First-principles data

With r²SCAN + Boltzmann transport with electron-phonon scattering, we obtain for hexagonal niobium diboride (remark: this method missed its lab check) an a-axis phonon-limited resistivity at 295 K of 9.81 micro-ohm cm, a c-axis phonon-limited resistivity at 295 K of 9.72 micro-ohm cm, a resistivity due to phonon scattering at T = 295 K (1/σ_avg, with σ averaged over directions) of 9.78 micro-ohm cm and an electron mean free path at 295 K, ρλ/ρph of 6.16 nm.
Calculations on NbCl₅ adsorbed at the bare (110) facet of RuAl (coverage 1.00 per nm², reacted: split into NbCl3 (on Al and Ru) and 2 × Cl (on Al and Ru), 2 Nb-Cl bonds opened) with r²SCAN+rVV10 (remark: this method missed its lab check; other products may be lower) yield a reactive chemisorption energy, gas-phase reference (negative = exothermic) of -4.78 eV.
Calculations on the etch step (*Si)3Si• + PF5(g) → (*Si)3SiF + PF4(g) (the dangling bond taking F from PF5) on (111)-oriented silicon in which every top surface atom carries one H atom (1.15 nm² supercell) with HSE06-D3(BJ)//r²SCAN+rVV10 with a ωB97M-V cluster correction (remark: not checked against measurements) yield an energy of adsorption before reaction (negative = favourable) of -0.22 eV, a ΔE_rxn with reactants and products at infinite separation of -0.21 eV, an energy of the adsorbed products relative to the separated reactants of -0.47 eV and an energy required to desorb the volatile reaction product of 0.26 eV.
Calculations on the reaction Hf(tfac)* + 3 F* → Hf vacancy + HfF3(tfac)(g) (tfac = trifluoroacetylacetonate) at a top Hf atom (originally bonded to 6 F) on HfF4(100) (1.52 nm² cell) with RPBE//r²SCAN+rVV10 (remark: not checked against measurements) yield a desorption energy of the volatile etch product of 0.65 eV.
Calculations on the reaction cyclo[C(CCH)CCHCHCH]* → cyclo[C(C)CCHCHCH]* + CH* on Ni/Si-terminated NiSi(111) with r²SCAN+rVV10//rev-vdW-DF2 (remark: the same calculation in rev-vdW-DF2 missed its lab check; a much lower path may exist) yield an activation barrier relative to the adsorbed reactant of 2.15 eV.
With PBEsol ΔSCF on r²SCAN geometries, we obtain for an N atom (bonded to 5 Ti at 2.01 to 2.40 Å and 1 La at 3.01 Å; bonded to the added La; in the electrode's outer plane) at La on Zr's site (2.8 Å into the monoclinic ZrO2(010) from the electrode's outer plane) in a stack of monoclinic ZrO₂(010) sandwiched between TiN(001) electrodes with an excess of 5.5 O atoms/nm² (remark: atoms' shifts narrowly missed their lab check; one small model of the interface; includes a wider rearrangement of the stack) a N 1s core-level shift relative to the same atom in the defect-free structure of 0.00 eV, a N 1s initial-state shift referenced to the same atom without the defect of 0.06 eV and a N 1s ΔBE, final-state part (with defect minus without, same atom) of -0.06 eV.
Calculations on an In atom (bonded to 6 O; 3.11 Å from the defect) at interstitial H (charge -1; as a hydroxyl; nearest metals In at 2.5 Å, Zn at 2.7 Å, In at 2.7 Å, In at 2.8 Å and Zn at 3.1 Å) in amorphous 3:1:1 indium-gallium-zinc oxide with LAK on r²SCAN geometries (remark: such values missed their lab check, which had only other elements; a learned potential made the glass; it may ionize in a larger cell; metals trap two of the electrons, and in HSE06 such forms are almost never as stable as charge +1) yield a ¹¹⁵In NMR quadrupolar coupling parameter C_Q of -107 MHz.
With CCSD(T)//ωB97X-D3(BJ), we obtain for the gas-phase dissociative ionization e⁻ + O2 → O⁺ + O + 2 e⁻ (parent molecule: oxygen) (remark: not checked against measurements) a minimum energy thermochemically required for the reaction at 0 K of 18.51 eV.